- first intermediate in the aqueous cleavage of the Si-Ge bond of SiH(GeH3)(OH)-GeH3 (a cluster model of SiGe) by F⁻, 3 further explicit waters, etchant at 1 mol/L, associative path; at this point: adduct: ωB97M-V/SMD//B3LYP-D4 Si(central)–Ge(leaving) Wiberg index 0.90, IAO atomic charge at the Si centre 0.99 e, IAO charge on the leaving Ge 0.12 e, Wiberg bond order of the new Si–F bond 0.37
- the second transition state in the aqueous cleavage of the Si-Ge bond of Si(OSiH3)2(GeH3)-GeH3 (a cluster model of SiGe under its native oxide) by HF, 3 further explicit waters, etchant at 1 mol/L, associative path; at this point: Si-Ge breaks: ωB97M-V/SMD//B3LYP-D4 Si(central)–Ge(leaving) Wiberg index 0.52, IAO atomic charge at the Si centre 1.40 e, IAO charge on the leaving Ge -0.16 e
- first-formed intermediate in the aqueous reaction of HF with the SiGe model cluster SiH(OH)2-GeH3 that cleaves the silicon–germanium bond, 3 further explicit waters, etchant at 1 mol/L, associative path; at this point: adduct: ωB97M-V/SMD//B3LYP-D4 Si(central)–Ge(leaving) Wiberg index 0.88, IAO atomic charge at the Si centre 1.33 e, IAO charge on the leaving Ge 0.11 e, Wiberg bond order of the new Si–F bond 0.43
- intermediate in the aqueous oxidation of the Si-Ge bond of Si(GeH3)(OH)2-GeH3 (a cluster model of SiGe) by peracetic acid, 3 further explicit waters, etchant at 1 mol/L, multistep oxidation; at this point: adduct: ωB97M-V/SMD//B3LYP-D4 Si(central)–Ge(leaving) Wiberg index 0.88, IAO atomic charge at the Si centre 1.18 e, IAO charge on the leaving Ge 0.13 e
- second transition state in the aqueous oxidation of the Si-Ge bond of Si(GeH3)(OH)2-GeH3 (a cluster model of SiGe) by H2O2 with HF, 3 further explicit waters, etchant at 1 mol/L, its parts already together, multistep oxidation; at this point: Ge-O forms, Si-Ge breaks, O-O breaks and H transfer: ωB97M-V/SMD//B3LYP-D4 Si(central)–Ge(leaving) Wiberg index 0.64, IAO atomic charge at the Si centre 1.26 e, IAO charge on the leaving Ge 0.14 e
- second transition state in the aqueous oxidation of the Si-Ge bond of SiH(GeH3)2-GeH3 (a cluster model of SiGe) by HO2⁻, 3 further explicit waters, etchant at 1 mol/L, multistep oxidation; at this point: Ge-O forms, Si-Ge breaks and O-O breaks: ωB97M-V/SMD//B3LYP-D4 Si(central)–Ge(leaving) Wiberg index 0.66, IAO atomic charge at the Si centre 0.55 e, IAO charge on the leaving Ge 0.19 e
- first transition state in the aqueous oxidation of the Si-Ge bond of SiH2F-GeH3 (a cluster model of SiGe) by H2O2, 3 further explicit waters, etchant at 1 mol/L, multistep oxidation; at this point: Si-O forms and 2 H transfers: ωB97M-V/SMD//B3LYP-D4 Si(central)–Ge(leaving) Wiberg index 0.90, IAO atomic charge at the Si centre 0.97 e, IAO charge on the leaving Ge 0.14 e, WBI of the forming Si–O bond 0.42
- transition state in the aqueous oxidation of the Si-Ge bond of Si(GeH3)(OH)2-GeH3 (a cluster model of SiGe) by Cl2, 3 further explicit waters, etchant at 1 mol/L, one-step oxidation; at this point: Si-Cl forms, Ge-Cl forms, Si-Ge breaks and Cl-Cl breaks: ωB97M-V/SMD//B3LYP-D4 Si(central)–Ge(leaving) Wiberg index 0.69, IAO atomic charge at the Si centre 1.19 e, IAO charge on the leaving Ge 0.15 e, WBI of the forming Si–Cl bond 0.13
- TS1 structure for attack of HF on Si(GeH3)2(OH)-GeH3 (a molecular model of SiGe) leading to Si–Ge cleavage in water, 3 further explicit waters, etchant at 1 mol/L, associative path; at this point: Si-F forms and 2 H transfers: ωB97M-V/SMD//B3LYP-D4 Si(central)–Ge(leaving) Wiberg index 0.79, IAO atomic charge at the Si centre 0.82 e, IAO charge on the leaving Ge 0.04 e, WBI of the forming Si–F bond 0.30
- the first intermediate in the aqueous cleavage of the Si-Ge bond of SiH2(GeH3)-GeH3 (a cluster model of SiGe) by HF with acetic acid, 3 further explicit waters, etchant at 1 mol/L, its parts already together, associative path; at this point: adduct: ωB97M-V/SMD//B3LYP-D4 Si(central)–Ge(leaving) Wiberg index 0.76, IAO atomic charge at the Si centre 0.60 e, IAO charge on the leaving Ge 0.01 e, Wiberg bond order of the new Si–F bond 0.30
- second intermediate in the aqueous cleavage of the Si-Ge bond of Si(GeH3)2(OH)-GeH3 (a cluster model of SiGe) by F⁻, 3 further explicit waters, etchant at 1 mol/L, associative path; at this point: with the bond broken and a new group on the center: ωB97M-V/SMD//B3LYP-D4 Si(central)–Ge(leaving) Wiberg index 0.13, IAO atomic charge at the Si centre 1.14 e, IAO charge on the leaving Ge -0.34 e, Wiberg bond order of the new Si–F bond 0.55
- second transition state in the aqueous cleavage of the Si-Ge bond of Si(OSiH3)(GeH3)2-GeH3 (a cluster model of SiGe under its native oxide) by HF, 3 further explicit waters, etchant at 1 mol/L, associative path; at this point: Si-Ge breaks and H transfer: ωB97M-V/SMD//B3LYP-D4 Si(central)–Ge(leaving) Wiberg index 0.15, IAO atomic charge at the Si centre 1.11 e, IAO charge on the leaving Ge -0.37 e
- the first transition state in the aqueous cleavage of the Si-Ge bond of SiH(GeH3)F-GeH3 (a cluster model of SiGe) by OH⁻, 3 further explicit waters, etchant at 1 mol/L, associative path; at this point: Si-O forms and 2 H transfers: ωB97M-V/SMD//B3LYP-D4 Si(central)–Ge(leaving) Wiberg index 0.96, IAO atomic charge at the Si centre 0.80 e, IAO charge on the leaving Ge 0.20 e, WBI of the forming Si–O bond 0.15
- Si(OSiH3)3-GeH3 dissolved in water, prior to attack on the bond marked by the dash: ωB97M-V/SMD//B3LYP-D4 Si(central)–Ge(leaving) Wiberg index 0.91, IAO atomic charge at the Si centre 1.56 e, IAO charge on the leaving Ge 0.18 e, E(HOMO) -10.067 eV, LUMO energy (may be a diffuse state) 0.827 eV
- first transition state in the aqueous oxidation of the Si-Ge bond of SiH(GeH3)F-GeH3 (a cluster model of SiGe) by peracetic acid, 3 further explicit waters, etchant at 1 mol/L, multistep oxidation; at this point: Si-O forms and H transfer: ωB97M-V/SMD//B3LYP-D4 Si(central)–Ge(leaving) Wiberg index 0.93, IAO atomic charge at the Si centre 0.82 e, IAO charge on the leaving Ge 0.18 e, WBI of the forming Si–O bond 0.30
- first transition state in the aqueous oxidation of the Si-Ge bond of Si(GeH3)F2-GeH3 (a cluster model of SiGe) by H2O2, 3 further explicit waters, etchant at 1 mol/L, multistep oxidation; at this point: Si-O forms and H transfer: ωB97M-V/SMD//B3LYP-D4 Si(central)–Ge(leaving) Wiberg index 0.91, IAO atomic charge at the Si centre 1.22 e, IAO charge on the leaving Ge 0.16 e, WBI of the forming Si–O bond 0.42
- third transition state in the aqueous oxidation of the Si-Ge bond of SiH(GeH3)(OH)-GeH3 (a cluster model of SiGe) by peracetic acid, 3 further explicit waters, etchant at 1 mol/L, multistep oxidation; at this point: Si-O forms, Ge-O forms, Si-Ge breaks and O-O breaks: ωB97M-V/SMD//B3LYP-D4 Si(central)–Ge(leaving) Wiberg index 0.70, IAO atomic charge at the Si centre 0.84 e, IAO charge on the leaving Ge 0.23 e, WBI of the forming Si–O bond 0.06
- the first intermediate in the aqueous cleavage of the Si-Ge bond of SiH2F-GeH3 (a cluster model of SiGe) by HF, 3 further explicit waters, etchant at 1 mol/L, associative path; at this point: adduct: ωB97M-V/SMD//B3LYP-D4 Si(central)–Ge(leaving) Wiberg index 0.94, IAO atomic charge at the Si centre 1.00 e, IAO charge on the leaving Ge 0.15 e
- first intermediate of Si–Ge bond scission in SiH2(GeH3)-GeH3 (SiGe cluster model) by aqueous NH2O⁻, 3 further explicit waters, etchant at 1 mol/L, associative path; at this point: adduct: ωB97M-V/SMD//B3LYP-D4 Si(central)–Ge(leaving) Wiberg index 0.72, IAO atomic charge at the Si centre 0.59 e, IAO charge on the leaving Ge -0.01 e, Wiberg bond order of the new Si–O bond 0.41
- second transition state in the aqueous oxidation of the Si-Ge bond of Si(GeH3)(OH)2-GeH3 (a cluster model of SiGe) by H2O2, 3 further explicit waters, etchant at 1 mol/L, multistep oxidation; at this point: Ge-O forms, Si-Ge breaks, O-O breaks and 2 H transfers: ωB97M-V/SMD//B3LYP-D4 Si(central)–Ge(leaving) Wiberg index 0.67, IAO atomic charge at the Si centre 1.32 e, IAO charge on the leaving Ge 0.12 e
- third saddle point along the reaction path for Si–Ge bond rupture by HF in water-solvated SiH2F-GeH3 (cluster model for SiGe), 3 further explicit waters, etchant at 1 mol/L, associative path; at this point: 2 H transfers: ωB97M-V/SMD//B3LYP-D4 Si(central)–Ge(leaving) Wiberg index 0.08, IAO atomic charge at the Si centre 1.48 e, IAO charge on the leaving Ge -0.36 e
- aqueous Si(OSiH3)2(GeH3)-GeH3, before any attack on the bond shown by the dash: ωB97M-V/SMD//B3LYP-D4 Si(central)–Ge(leaving) Wiberg index 0.92, IAO atomic charge at the Si centre 1.13 e, IAO charge on the leaving Ge 0.18 e, E(HOMO) -8.925 eV, LUMO energy (may be a diffuse state) 0.889 eV
- the intermediate in the aqueous oxidation of the Si-Ge bond of SiHF2-GeH3 (a cluster model of SiGe) by peracetic acid, 3 further explicit waters, etchant at 1 mol/L, multistep oxidation; at this point: adduct: ωB97M-V/SMD//B3LYP-D4 Si(central)–Ge(leaving) Wiberg index 0.86, IAO atomic charge at the Si centre 1.35 e, IAO charge on the leaving Ge 0.14 e, Wiberg bond order of the new Si–O bond 0.50
- TS1 for Si-Ge cleavage of Si(GeH3)(OH)2-GeH3 (SiGe cluster model) by HF + H3O⁺ in aqueous solution, 3 further explicit waters, etchant at 1 mol/L, its parts already together, associative path; at this point: Si-F forms and H transfer: ωB97M-V/SMD//B3LYP-D4 Si(central)–Ge(leaving) Wiberg index 0.85, IAO atomic charge at the Si centre 1.17 e, IAO charge on the leaving Ge 0.10 e, WBI of the forming Si–F bond 0.23